Task: estimate the MGGAC result for Ta2MnFe (space group P4/mmm).
Answer: magnetic moment 0.22 μB per atom

Q: What does DFT (LDA) give for the (001) surface of MnCoPt2Ni2 (space group P2/m) (6.3 Å film)?
A: The magnetic moment is 1.23 μB per atom.

Task: estimate the BEEF-vdW result for LiMnIrO6 (space group P312) (remark: doubtful).
Answer: magnetic moment 0.11 μB per atom

Q: What does DFT-r2SCAN give for In4IrSc5 (space group P4/mmm)?
A: The magnetic moment is 0.05 μB per atom.

Task: estimate the HISS result for PtCoFe2 (100) (space group I-4m2) (5.4 Å film) (remark: doubtful: the cells may be in different spin or electronic states, so their differences needn't come from the stated change).
Answer: magnetic moment 2.29 μB per atom

Q: What does HISS give for TmSeO3Cl (010) (space group Pnma) (6.9 Å film)?
A: The magnetic moment is 0.33 μB per atom.

Q: What does DFT-HSE06 give for CuFeHf2 (110) (space group P4/mmm) (4.4 Å film)?
A: The magnetic moment is 0.09 μB per atom.

Q: What does DFT-r2SCAN give for PdRh5Mn6 (space group Cmmm)?
A: The magnetic moment is 2.17 μB per atom.

Q: What does DFT-PBEsol give for AgCo2Ru (space group P3m1)?
A: The magnetic moment is 0.73 μB per atom.

Task: estimate the HSE06+D3(BJ) result for a freestanding sheet of VTiHfSe6 (space group Cm) (1 layer).
Answer: magnetic moment 0.18 μB per atom

Task: estimate the DFT-PBEsol result for CoCrTi2 (110) (space group Fm-3m) (8.4 Å film).
Answer: magnetic moment 0.37 μB per atom

Q: What does optB88-vdW give for AlMn2B2 MAB phase (space group Cmmm)?
A: The magnetic moment is 0.12 μB per atom.